Simulation summary

r²SCAN+rVV10 run on bare Ge(100), with buckled dimers (p(2×2)), surface Ge atom (bonded to 3 Ge, and to Si of the adsorbate; 0.4 Å below the adsorbate-free surface's top heavy atom; one of 2 alike) beside reacted Si2H6 (split into 2 × SiH3 (on Ge)), coverage 0.78 per nm² (remark: other products may be lower) finished: shortest Ge–Ge bond = 2.46 Å, max. Ge-Ge bond distance = 2.51 Å, germanium–silicon bond distance to the adsorbate = 2.38 Å